Computed values

crystal & symmetry & case & method & remark & result & measured \\
\hline
Cu$_{5}$In$_{3}$ & P-6m2, No. 187 & - & PBEsol & - & cell volume per atom 15.7 Å³/atom & - \\
Pt$_{2}$CoNiSi$_{4}$ & Pm, No. 6 & - & PBEsol & - & DOS near E$_{F}$ (about ±0.2 eV) 0.283 states/eV per atom & - \\
Mo3S4Se2 & P-3m1 & - & LDA & doubtful: it includes the strain energy of another functional's geometry & E$_{f}$ -0.66 eV/atom & - \\
Re3S4Cl & P-1 & +1.5% biaxial strain in the (001) plane & LDA & - & electron effective mass 1.15 m₀ & - \\
LaB$_{2}$ & I4/mmm, No. 139 & - & PW91 & - & DOS near E$_{F}$ (about ±0.2 eV) 0.559 states/eV per atom; mean carrier speed at the Fermi energy 5.225 10⁵ m/s & - \\
ordered Cd$_{0.5}$Zn$_{0.5}$Te & P-4m2, No. 115 & uniaxially strained by -1.6% along [001] & HSE06@PBE & - & calculated lowest direct band-gap energy E$_{dir}$ 1.492 eV & - \\
Al$_{2}$InGaO$_{6}$ & R3, No. 146 & at p = 6 GPa & HSE06@PBE & - & calculated band-gap energy 5.14 eV & - \\
ordered Hf$_{0.6}$Zr$_{0.4}$S$_{2}$ & P-3m1, No. 164 & +4.5% shear, axes [1-100] and [11-20] & PBE+D3(BJ) & - & energy relative to the unstrained structure 7.939 meV/atom; shear stress component 2.607 GPa & - \\
Co$_{2}$Rh & I4/mcm, No. 140 & with the lattice vectors of Co$_{2}$Cu & PBEsol & - & net spin moment 1.20 μB/atom & - \\
ilmenite-type ZnTiO3 & R-3 & +2.4% biaxial strain in the (11-20) plane & PBE & - & energy relative to the unstrained structure 9.643 meV/atom; avg. in-plane stress (+ = tension) 5.817 GPa & - \\
LiCdH$_{2}$ & P4/mmm, No. 123 & at p = 10 GPa & PBEsol & - & cell volume per atom 9.9 Å³/atom & - \\
InGa$_{2}$Al$_{3}$N$_{6}$ & Cm, No. 8 & - & PET-MAD-S 1.6 (machine-learned potential) & - & cell volume per atom 11.5 Å³/atom & - \\
Ti2AgIn & P4mm & +2% uniaxial strain along [100] & LDA & - & lowest ω$_{opt}$(Γ) (< 0 if imaginary) 120.0 1/cm & - \\
Hg2SSe & P3m1 & -3.6% biaxial strain in the (0001) plane, other dimensions held & Stillinger-Weber (force field) & without LO-TO splitting & highest phonon wavenumber at q = 0 (without LO–TO splitting) 360 1/cm & - \\
MgCd$_{2}$Zn$_{3}$O$_{6}$ & Cm, No. 8 & biaxial ε$_{∥}$ = +3.6%, (100) plane & PBEsol & - & reciprocal of the direction-averaged inverse hole effective mass 0.344 m₀; energy relative to the unstrained structure 13.69 meV/atom; avg. in-plane stress (+ = tension) 4.767 GPa & - \\
AlSc4N5 & I4/m & +0.75% uniaxial strain along [001] & PBEsol & - & energy relative to the unstrained structure 0.601 meV/atom; uniaxial stress (tension positive) 2.563 GPa & - \\
Mn$_{2}$GaAlSn$_{2}$ & P4mm, No. 99 & AFM stacking of FM (100) layers & PBE & - & cell volume per atom 18.4 Å³/atom & - \\
VS$_{2}$ & - & 2D sheet, in-plane strain: -2.4%, biaxial & PBEsol & - & work function φ 5.49 eV & - \\
BiSbSe3 & - & sheet & LDA & doubtful & ionization potential (IP) 5.72 eV & - \\
ordered PdGe$_{0.5}$Si$_{0.5}$ & Pmc2$_{1}$, No. 26 & - & WC & doubtful: it includes the strain energy of another functional's geometry & E$_{f}$ -0.50 eV/atom & - \\
CuCr$_{2}$S$_{4}$ & P2/m, No. 10 & - & SevenNet-0 (machine-learned potential) & - & E$_{f}$ -0.55 eV/atom & - \\
ordered Ge$_{0.375}$Si$_{0.625}$ & P3m1, No. 156 & - & GFN1-xTB (tight binding) & - & cell volume per atom 22.8 Å³/atom & - \\
NaV$_{5}$Nb$_{4}$O$_{18}$ & Cm, No. 8 & - & PBE+U & - & maximum local spin moment 1.890 Bohr magnetons & - \\
HfSnSe$_{4}$ & - & 2D sheet & PBE & - & mean nearest-neighbour distance 2.706 Å; thickness between the outermost atoms 3.186 Å; a 3.778 Å; b-axis length 6.743 Å; average distance from the Se site to its 3 nearest neighbors 2.727 Å & - \\
Zn$_{3}$SiO$_{5}$ & P4/nmm, No. 129 & biaxial ε$_{∥}$ = +1%, (001) plane & PBE & - & energy relative to the unstrained structure 1.144 meV/atom; avg. in-plane stress (+ = tension) 1.853 GPa & - \\
4H-SiC & P6$_{3}$mc, No. 186 & biaxial ε$_{∥}$ = +2%, (0001) plane & PBE & - & lowest ω$_{opt}$(Γ) (< 0 if imaginary) 190.6 1/cm; direction-averaged optical dielectric constant 7.229 & unstrained SiC (4H, P63mc): electronic permittivity 6.78 (along c) \\
La$_{2}$Ag$_{4}$MgCd & P4/mmm, No. 123 & - & PET-MAD-S 1.6 (machine-learned potential) & - & bulk modulus B 59 GPa & - \\
h-BN & - & uniaxially strained by +1.5% along [1-100] & rev-vdW-DF2 & - & average strain perpendicular to the loading direction -0.104 % & - \\
TiTa & Cmmm & - & EAM (force field) & - & total-energy difference E − E_P-6m2 -63.58 meV/atom & - \\
SnSi7C8 & P3m1 & +1.6% biaxial strain in the (0001) plane & PBE & - & calculated lowest direct band-gap energy E$_{dir}$ 2.696 eV & - \\
GaTe & - & 2D sheet, in-plane strain: +1.2%, biaxial & PBEsol & - & electron affinity 3.86 eV & - \\
Na$_{2}$H$_{2}$SbCl & Pm, No. 6 & at p = 1 GPa & LDA & - & calculated band-gap energy 0.27 eV & - \\